rev-vdW-DF2 predicts that Hf in place of one Ir atom 1.8 Å below the Ir(100) surface (remark: the real surface reconstructs, unlike this one) has a height of Hf above the clean surface's top atoms of -1.76 Å, a displacement of Hf from the lattice site of 0.06 Å, a distance from Hf to the nearest Ir of 2.66 Å, a Bader charge of Hf of 1.65 e and a largest displacement of a host atom of 0.06 Å.
DFT-PBEsol predicts that the band of the bend of SiH bonded to three Si (8 modes per cell) on Si(100)-2×1 saturated with one NH2 and one H per dimer (NH2 groups aligned on one side of the row) (cell area 1.2 nm²) (remark: not checked against measurements; rough, from few k-points) has an infrared intensity (per cell, summed over both in-plane directions) of 2300 km/mol.
harmonic transition-state theory on RPBE//rev-vdW-DF2 gives the reaction MoOBr3* → MoBr3* + O* on Mo(110) (remark: a reactant or product has no intact minimum; further bonds break past the saddle) a log10 of the forward rate constant in s⁻¹ (200 °C) of 5.8, a log10 of the forward rate constant in s⁻¹ (300 °C) of 7.0 and a log10 of the forward rate constant in s⁻¹ (400 °C) of 7.8.
harmonic transition-state theory on optB88-vdW//rev-vdW-DF2 predicts that the bond-scission step acac(ad) → CH3C(O)CHC(CH2)O(ad) + H(ad) on the Cu(111) facet (acac: acetylacetonate) (remark: the same calculation in rev-vdW-DF2 missed its lab check on barriers) has a log10 of the forward rate constant in s⁻¹ (200 °C) of -0.1, a log10 of the forward rate constant in s⁻¹ (300 °C) of 2.0, a log10 of the forward rate constant in s⁻¹ (400 °C) of 3.4 and a log10 of the backward rate constant in s⁻¹ (300 °C, per site at unit coverages) of 7.3.
rev-vdW-DF2 gives MoOCl2/β-Mo2N(001) (mixed Mo/N termination) (remark: this method missed its lab check on binding energies; some starts fell apart, so it may be short-lived) a harmonic free energy of adsorption at 10 Pa (200 °C) of -3.49 eV, a harmonic free energy of adsorption at 10 Pa (300 °C) of -3.19 eV and a harmonic free energy of adsorption at 10 Pa (400 °C) of -2.88 eV.
PBE0-D3(BJ)//ωB97X-D3(BJ) predicts that the ligand-exchange pathway from BBr3 + SiH2Cl2 to BBr2Cl + SiH2BrCl in the gas phase (remark: not checked against measurements) has a reaction enthalpy at 298 K of -6.7 kJ/mol.
r2SCAN+rVV10 gives Si-substituted wurtzite GaN (cation-site fraction 18.8%) with compensating cation vacancies (cation-site fraction 6.25%) (no applied stress, one SQS realization with cell contents Ga36Si9N48) (remark: not checked against measurements) a lattice constant a of 3.128 Å and a lattice constant c of 5.102 Å.
r2SCAN + T-matrix and Boltzmann transport gives a substitutional C impurity at the Sn site in rutile stannic oxide in P42/mnm (q = 0, C displaced into an interstitial–vacancy-like geometry, n_def = 1 × 10²⁰ cm⁻³) (remark: this method missed its lab check) a lattice thermal conductivity at 300 K (perpendicular to c) of 21.4 W/(m K) and a lattice thermal conductivity at 300 K (along c) of 29.0 W/(m K).
B3LYP-D4/C-PCM with 12 explicit outer waters gives the uncharged aqueous species [Sr(OH)2(H2O)6] (SAP geometry, singlet spin state) a mean bond length from Sr to hydroxide of 2.552 Å, a mean bond length from Sr to water of 2.712 Å, a mean number of hydrogen bonds donated to the outer waters of 10.5 and a mean number of hydrogen bonds accepted from the outer waters of 8.
optB88-vdW//rev-vdW-DF2 gives Ti(HN(CH3)2)(N(CH3)2)2CpN adsorbed on N/Ti-terminated TiN(100) (remark: the same calculation in rev-vdW-DF2 missed its lab check) a formation energy (against Ti(s), CH4(g), NH3(g) and H2(g)) of 7.37 eV.
RPBE//rev-vdW-DF2 gives the reaction Ta(CH3O)5(g) + 2 SiH3CH3(g) → TaSi2(s) + 5 CO(g) + 19/2 H2(g) + 2 CH4(g) (remark: this method missed its lab check, putting depositions too far uphill) an electronic reaction energy of 8.34 eV, a reaction free energy with each gas at 1 bar (200 °C) of -1.51 eV, a reaction free energy with each gas at 1 bar (300 °C) of -3.18 eV and a reaction free energy with each gas at 1 bar (400 °C) of -4.86 eV.
harmonic transition-state theory on r2SCAN+rVV10//rev-vdW-DF2 gives CCHCHCHCCC* dissociation into CCHCHCHC* and C2* on the Al/Ni-terminated NiAl(110) surface (remark: the same calculation in rev-vdW-DF2 missed its lab check on barriers) a log10 of the forward rate constant in s⁻¹ (200 °C) of 3.4, a log10 of the forward rate constant in s⁻¹ (300 °C) of 5.1, a log10 of the forward rate constant in s⁻¹ (400 °C) of 6.3 and a log10 of the backward rate constant in s⁻¹ (300 °C, per site at unit coverages) of 2.4.
LAK predicts that a stack of monoclinic HfO2(010) between TiN(001) electrodes with 7.5 more O per nm² (heterointerface 1) (remark: one small model of the interface; the same calculation in HSE06 failed its lab check on electron barriers) has a hole barrier from the Fermi level to the oxide's VBM of 2.76 eV.
r2SCAN+rVV10 gives the reaction O-H* + RuO4 → O-RuO3(OH)* on amorphous Si2N2O surface terminated with 1.7 NH2, 3.4 OH and 3.4 NH groups per nm² (1.18 nm² supercell) (remark: its edge-sharing tetrahedra may be unusually reactive; one patch of a glass that a learned potential made; the slab has a lower form) a length of the new H-O bond in the product of 0.97 Å and a length of the new Ru-O bond in the product of 1.95 Å.
r2SCAN+rVV10 gives one W adatom on W(110) with substitutional Ga at x = 0.25 in the first atomic layer (remark: the added element's arrangement is assumed) a distance to the nearest W atom (at the easiest hop's saddle) of 2.32 Å, a height above the clean surface's outermost atom (at the easiest hop's saddle) of 1.39 Å, a Bader charge (at the easiest hop's saddle) of -0.09 e and a magnitude of its Hirshfeld spin moment (at the easiest hop's saddle) of 0.00 μB.
LC-ωPBE-D3(BJ)/SMD//B3LYP-D4 predicts that the aqueous-phase Si-H cleavage reaction between NH3 and the Si(SiH3)3-H cluster representing silicon (3 additional explicit water molecules, 1 M etchant, direct pathway without adduct formation) (remark: this method missed its lab check; the change with temperature is unreliable) has a log10 of the Eyring rate per bond in s⁻¹ (80 °C, 1 mol/L of etchant) of -12.3.